First-principles data

RPBE//r2SCAN+rVV10 run on HfF4(-111) facet, reaction Hf(C2H5)3* + F* → Hf vacancy + HfF(C2H5)3(g) at a top Hf atom (originally bonded to 6 F), 1.78 nm² cell (remark: not checked against measurements) finished: desorption energy of the etching product = 0.13 eV
rev-vdW-DF2//r2SCAN+rVV10 run on hexacoordinate site on the (01-12) face of GaF3, reaction Ga(OCH3)* + 2 F* → Ga vacancy + GaF2(OCH3)(g) at a top Ga atom (originally bonded to 6 F), 2.01 nm² cell (remark: not checked against measurements; a state may be metastable) finished: desorption energy of the etching product = 4.07 eV
ωB97M-V//r2SCAN+rVV10 run on ScF3(100) surface at its five-coordinated site, reaction Sc(acnac)* + 2 F* → Sc vacancy + ScF2(acnac)(g) (acnac = 4-iminopent-2-en-2-olate) at a top Sc atom (originally bonded to 5 F), 1.62 nm² cell (remark: not checked against measurements; includes a rearrangement of the surface; the vacancy's form may be peculiar to r2SCAN+rVV10) finished: desorption energy of the etching product = 5.40 eV
rev-vdW-DF2//r2SCAN+rVV10 run on surface-fluorinated bixbyite Y2O3(111) (F coverage: 3.1 atoms/nm²), reaction Y(HCOO)3* → Y vacancy + Y(HCOO)3(g) at a top Y atom (originally bonded to 3 O and 3 F), 1.94 nm² cell (remark: not checked against measurements; a state may be metastable) finished: desorption energy of the etching product = 6.82 eV
HSE06-D3(BJ)//r2SCAN+rVV10 run on fluorinated (-111)-oriented slab of monoclinic ZrO2 with 18.0 × 10¹⁴ fluorine atoms per cm², reaction Zr(NH2)* + 3 F* → Zr vacancy + ZrF3(NH2)(g) at a top Zr atom (originally bonded to 6 F; already out on the surface, 6.4 Å from its lattice site), in a rebuilt form of the surface, 1.33 nm² cell (remark: not checked against measurements; includes a rearrangement of the surface; the surface has many rebuilt forms, and lower ones may exist; the surface is metastable, as it has a lower form) finished: desorption energy of the etching product = 2.72 eV
HSE06-D3(BJ)//r2SCAN+rVV10 run on InF3(01-12) facet, reaction In(dmae)3* → In vacancy + In(dmae)3(g) (dmae = 2-dimethylaminoethoxide) at a top In atom (originally bonded to 6 F), 1.17 nm² cell (remark: not checked against measurements; crowded by its periodic images) finished: desorption energy of the etching product = 5.00 eV
r2SCAN+rVV10 run on MgF2(110) facet, reaction Mg(en)* + 2 F* → Mg vacancy + MgF2(en)(g) (en = ethylenediamine) at a top Mg atom (originally bonded to 5 F), 1.58 nm² cell (remark: not checked against measurements) finished: desorption energy of the etching product = 6.71 eV
rev-vdW-DF2//r2SCAN+rVV10 run on CoF2(110) facet, reaction Co(CH3)* + F* → Co vacancy + CoF(CH3)(g) at a top Co atom (originally bonded to 5 F), 1.25 nm² cell (remark: not checked against measurements; its electronic state is in doubt) finished: desorption energy of the etching product = 2.72 eV
HSE06-D3(BJ)//r2SCAN+rVV10 run on FeCl2(10-14) facet, reaction Fe(en)* + 2 Cl* → Fe vacancy + FeCl2(en)(g) (en = ethylenediamine) at a top Fe atom (originally bonded to 5 Cl), 1.50 nm² cell (remark: not checked against measurements; includes a rearrangement of the surface; the vacancy's form may be peculiar to r2SCAN+rVV10) finished: desorption energy of the etching product = 3.26 eV
r2SCAN+rVV10 run on CoCl2(10-14) facet, reaction Co(N2H4)2* + 2 Cl* → Co vacancy + CoCl2(N2H4)2(g) at a top Co atom (originally bonded to 5 Cl), 1.49 nm² cell (remark: not checked against measurements; another spin state is close in energy) finished: desorption energy of the etching product = 3.11 eV
RPBE//r2SCAN+rVV10 run on MgCl2(10-14) facet, reaction Mg(SCH3)2* → Mg vacancy + Mg(SCH3)2(g) at a top Mg atom (originally bonded to 5 Cl), 1.56 nm² cell (remark: not checked against measurements) finished: desorption energy of the etching product = 1.89 eV
ωB97M-V//r2SCAN+rVV10 run on 6-fold site of α-AlF3(01-12), reaction Al(N2H4)* + 3 F* → Al vacancy + AlF3(N2H4)(g) at a top Al atom (originally bonded to 6 F), 1.92 nm² cell (remark: not checked against measurements; a state may be metastable) finished: desorption energy of the etching product = 6.32 eV